According to r2SCAN+rVV10, NbVO3(OH) [Cc] has an energy of formation of -2.4 eV per atom.
At the DFT-r2SCAN level, Cs2TaNbTe6 [Fm-3m] shows an energy of formation of -0.5 eV per atom.
According to DFT-r2SCAN, BaZn2 [C2/m] has an energy of formation of -0.2 eV per atom.
According to DFT-PBE, LaTiTaO6 [P312] has an energy of formation of -3.2 eV per atom.
At the r2SCAN+rVV10 level, dichlorodifluoromethane [Fdd2] shows an energy of formation of -1.1 eV per atom.
According to DFT-PBE, CaZrN2 [I41/amd] has an energy of formation of -1.4 eV per atom.
At the DFT-PBE level, B2 LuIr shows an energy of formation of -0.9 eV per atom. Experimentally, LuIr (Pm-3m) has a formation enthalpy of -171 kJ/mol (298 K, high temperature calorimetry).
According to r2SCAN+rVV10, Cs3TaS4 [I-43m] has an energy of formation of -1.5 eV per atom.
According to r2SCAN+rVV10, NiMnI2 [R3m] has an energy of formation of -0.2 eV per atom.
According to DFT-r2SCAN, Na2Fe3O8 [C2/m] has an energy of formation of -1.5 eV per atom.
At the r2SCAN+rVV10 level, Co3FeSe8 [P2/m] shows an energy of formation of -0.3 eV per atom.
At the r2SCAN+U level, molybdenum tetrafluoride [Im-3m] shows an energy of formation of -2.5 eV per atom.
At the DFT-PBE level, Li3Pb [Fm-3m] shows an energy of formation of -0.3 eV per atom.
At the DFT-r2SCAN level, GdPd7Be [F-43m] shows an energy of formation of -0.5 eV per atom.
At the DFT-HSE06 level, Lu2Ti2O5Se2 [I4/mmm] shows an energy of formation of -2.9 eV per atom.
According to DFT-r2SCAN, Cu2MoO4 [I41/amd] has an energy of formation of -1.2 eV per atom.
According to r2SCAN+U, Mg4Fe3O8 [Immm] has an energy of formation of -2.3 eV per atom.
At the DFT-PBEsol level, K2Li2Mg3H10 [I4/mmm] shows an energy of formation of -0.3 eV per atom.
According to DFT-r2SCAN, HfCuSn [P63mc] has an energy of formation of -0.3 eV per atom.
According to r2SCAN+U, FeNbV2O8 [Cm] has an energy of formation of -2.4 eV per atom.
At the DFT-r2SCAN level, ThNi [Pnma] shows an energy of formation of -0.4 eV per atom.
According to r2SCAN+rVV10, LiNbN2 [Pc] has an energy of formation of -1.1 eV per atom.
At the rev-vdW-DF2 level, Ti2Br [P-3m1] shows an energy of formation of -0.4 eV per atom.
At the DFT-r2SCAN level, PaRhAs [P63/mmc] shows an energy of formation of -1.0 eV per atom.
According to DFT-r2SCAN, Lu5Hf2Bi5 [P4/mmm] has an energy of formation of -0.7 eV per atom.
At the DFT-r2SCAN level, NaCd4As3 [R-3m] shows an energy of formation of -0.3 eV per atom.
According to DFT-r2SCAN, AcCdInO4 [Pnnm] has an energy of formation of -2.3 eV per atom.
At the r2SCAN+rVV10 level, CaPb2Br6 [R-3m] shows an energy of formation of -1.4 eV per atom.
At the DFT-r2SCAN level, TlCo4S4 [Cmmm] shows an energy of formation of -0.4 eV per atom.
According to DFT-PBEsol, Zr4Ta2N3 [P4mm] has an energy of formation of -1.3 eV per atom.
According to DFT-PBE, CoFeF6 [R-3] has an energy of formation of -2.0 eV per atom.
At the DFT-PBE level, YScAl2O6 [C2/c] (without spin polarization) shows an energy of formation of -3.3 eV per atom.